Calculated properties

Gd2LuSbO7 in Imma, no. 74
functional: r²SCAN
mean Bader charge (Gd): 2.20 e
mean Bader charge (Lu): 2.21 e
mean Bader charge (Sb): 3.08 e
mean Bader charge (O): -1.39 e